Co8NiPt2 in Cm
functional: DFT-r2SCAN
mean distance from Ni to its 12 nearest neighbours: 2.513 Å
mean distance from Pt to its 12 nearest neighbours: 2.570 Å

hexagonal trinickel nitride (Ni$_3$N) in P6$_3$22
functional: v2-sregTM
density of states within about 0.4 eV of the Fermi level: 0.699 states/eV per atom